DFT results

ordered Hf0.25Ti0.75Si (Pm), substitutional W impurity at the Hf site, 1 out of 4 / PET-OMAD-S (machine-learned potential) / energy of substitution 1.51 eV
YPtSn (F-43m) / DFT-r2SCAN / cell volume per atom 24.2 Å³ per atom
zirconium pentatelluride (Cmcm), neutral missing Zr atom, 36-atom cell, Te-rich growth conditions / DFT (LDA) (remark: doubtful: it includes the strain energy of another functional's geometry) / ΔEf 1.88 eV
La2H5 (I4_1/amd), neutral missing La atom, 28-atom cell, La-rich growth conditions / DFT-PBEsol / ΔEf 3.49 eV
Cd3ZnTe2Se2 (Cmm2) / MACE-MPA-0+D3(BJ) (machine-learned potential) / cell volume per atom 30.1 Å³ per atom
nickel monosilicide (001) surface (Pmmn), slab thickness = 18.7 Å / DFT-PBEsol / vacuum work function 4.62 eV; vs experiment: NiSi (Pnma): work function 4.82 eV
GaAlAsSb (11-20) surface (R3m), slab thickness = 6.4 Å / DFT-PBE / electron affinity 4.74 eV
MoSSe, sheet / DFT-PBEsol (remark: doubtful) / electron affinity 3.63 eV
Y2TaNbO8 (P2), neutral missing Y atom (site 1 of 2), 24-atom host supercell / DFT-PBEsol / calculated widest gap in the density of states around EF 2.822 eV / calculated HOMO-LUMO gap 0.000 eV
iridium (001) surface, slab thickness = 11.6 Å / DFT-PBE / N(E) within ~0.2 eV of EF 1.004 states/eV per atom
Rh2O3(II)-type indium oxide, neutral interstitial Li, 40-atom cell, O-rich growth conditions / DFT-PBEsol / ΔEf -0.02 eV
YScN2 (010) surface (C2/m), slab thickness = 5.0 Å / DFT-PBEsol / E_surf 2.74 J/m^2
ordered GaP0.5Sb0.5 (11-20) surface (P3m1), slab thickness = 8.3 Å / DFT-PBEsol (remark: doubtful: it includes the strain energy of another functional's geometry) / E_surf 0.47 J/m^2
CdZn2S3 (R3), substitutional N impurity at the S site (site 4 of 4), 1 out of 12 / DFT (LDA) (remark: doubtful: it includes the strain energy of another functional's geometry) / energy of substitution 3.05 eV
Cu3Au-type NbIr3 (111) surface, slab thickness = 4.5 Å / DFT-PBE / vacuum work function 4.82 eV
CdAs, (010) slab, ~8 Å thick, outermost As replaced by Sb / DFT-PBEsol / electron affinity 3.94 eV
ordered Ga0.8Al0.2P (100) surface (Imm2), slab thickness = 5.8 Å / PBE+D4 / electron affinity 5.07 eV
In4AlP2As3 (C2) / PBE0@PBE / calculated VBM–CBM gap 1.80 eV
NaMg4Sc (F-43m), substitutional Ta impurity at the Sc site, 1 out of 4 / DFT-PBE / N(E) within ~0.4 eV of EF 0.747 states/eV per atom
TaInSe2 (P-6m2), (11-20) surface, 5.1 Å film / SevenNet-l3i5 (machine-learned potential) / E_surf 0.66 J/m^2
CoPt2NiSi2 (R3m), substitutional Zn impurity at the Si site (next to 1 Co, 3 Ni and 3 Pt), 25% Zn substitution / DFT-r2SCAN / N(E) within ~0.4 eV of EF 0.452 states/eV per atom / spin polarization near the Fermi level -21.84 % / total spin moment per cell 2.12 μ_B / maximum local spin moment 1.236 μ_B
NiW, (110) slab, film thickness ~9 Å / DFT-PBEsol / vacuum work function 4.49 eV
BaSrSi4 (C2221) / DFT-PBEsol / E_mix (ref. BaSi2 and SrSi2, both P4332) 1.1 meV atom⁻¹
In2GaAs3 (010) surface (Imm2), slab thickness = 12.6 Å / DFT-PBEsol / electron affinity 4.28 eV